Computed values

Q: What does DFT-r2SCAN give for GaIn5Sb6 (C222) (+2% biaxial strain in the (010) plane)?
A: The E_strain is 4.864 meV/atom and the avg. in-plane stress (+ = tension) is 1.173 GPa.

Q: What does DFT-r2SCAN give for O2Si (P6_322) (-1.6% uniaxial strain along [11-20]) (remark: doubtful: the cell's symmetry or starting geometry may have kept it from a lower structure)?
A: The E_strain is 1.114 meV/atom.

Task: estimate the DFT-PBEsol result for Cs2PbSe6Sn (P1) (-1% biaxial strain in the (001) plane).
Answer: E_strain 0.460 meV/atom and avg. in-plane stress (+ = tension) -0.191 GPa

Task: estimate the PET-OMat-S+D3(BJ) (machine-learned potential) result for C2H12Ga2N2 (P2_1/c) (+1.5% shear strain between [001] and [010]).
Answer: E_strain 0.080 meV/atom and shear stress τ 0.142 GPa

Task: estimate the MACE-MPA-0+D3(BJ) (machine-learned potential) result for AlAs4In5Sb2 (Pmm2) (+1.8% shear strain between [010] and [100]).
Answer: E_strain 0.327 meV/atom and shear stress τ 0.197 GPa

Task: estimate the PET-OMat-S (machine-learned potential) result for AsBa2Ge2P3 (C2) (+1.6% uniaxial strain along [001]).
Answer: E_strain 1.502 meV/atom and applied uniaxial stress (σ > 0 for tension) 1.119 GPa

Task: estimate the MACE-MPA-0 (machine-learned potential) result for Al4AsPSb2 (Cm) (-3% uniaxial strain along [001]).
Answer: E_strain 5.837 meV/atom and applied uniaxial stress (σ > 0 for tension) -2.419 GPa

Task: estimate the DFT (LDA) result for Co3GeRuSi3 (R3) (-3% biaxial strain in the (0001) plane, other dimensions held) (remark: doubtful).
Answer: E_strain 36.99 meV/atom and avg. in-plane stress (+ = tension) -18.53 GPa

Task: estimate the GFN1-xTB (tight binding) result for Ru8W (I4/mmm) (+1.5% shear strain between [001] and [110]).
Answer: E_strain 1.884 meV/atom and shear stress τ 2.764 GPa

Task: estimate the DFT-r2SCAN result for Ni4Cu3Zn (I4/mmm) (-0.8% biaxial strain in the (100) plane).
Answer: E_strain 1.722 meV/atom and avg. in-plane stress (+ = tension) -3.093 GPa

Q: What does DFT-PBEsol give for FeZn13 (C2/m) (+2.4% biaxial strain in the (001) plane) (remark: doubtful)?
A: The E_strain is 8.750 meV/atom.

Q: What does DFT-PBEsol give for Mg7Zn (P-6m2) (+1% uniaxial strain along [1-100], other dimensions held)?
A: The E_strain is 0.469 meV/atom and the applied uniaxial stress (σ > 0 for tension) is 0.764 GPa.

Task: estimate the DFT-PBEsol result for ScTe2 (Immm) (+1% uniaxial strain along [010]) (remark: doubtful).
Answer: E_strain 0.963 meV/atom

Task: estimate the r2SCAN+D3(BJ) result for InAlS2Se (Cmc21) (-1.5% biaxial strain in the (010) plane).
Answer: E_strain 4.491 meV/atom and avg. in-plane stress (+ = tension) -2.064 GPa

Task: estimate the DFT-r2SCAN result for IrRuY (Imma) (-1.2% biaxial strain in the (001) plane).
Answer: E_strain 3.559 meV/atom and avg. in-plane stress (+ = tension) -2.606 GPa

Q: What does r2SCAN+D3(BJ) give for C4H8N10O8 (P-1) (-0.8% biaxial strain in the (010) plane)?
A: The E_strain is 0.119 meV/atom and the avg. in-plane stress (+ = tension) is -0.244 GPa.